Formula, Space group, Theory, Lowest optical phonon at the zone centre (negative if imaginary) [cm⁻¹], Mean electronic relative permittivity, Long-wavelength refractive index (mean over directions), Birefringence (extraordinary less ordinary index)
LiZrRuSb, F-43m, GGA-PBEsol, 175.1, 18.29, 4.277, 0.000